With r2SCAN, we obtain for Ti$_2$SO$_2$ [C2] (remark: doubtful: the cell and its end members may not have kept one structure) a ΔH$_{mix}$ relative to Ti$_2$O$_3$ (Immm) and Ti$_2$S$_3$ (Immm) of 201.6 meV per atom.
With LDA, we obtain for Ti$_4$S$_5$O [C2] (remark: doubtful: it includes the strain energy of another functional's geometry) a ΔH$_{mix}$ relative to Ti$_2$O$_3$ (Immm) and Ti$_2$S$_3$ (Immm) of 106.7 meV per atom.